Calculations on Sr2In2Al in C2/m with MACE-MPA-0 (machine-learned potential) yield an atomic volume of 31.1 Å³ per atom.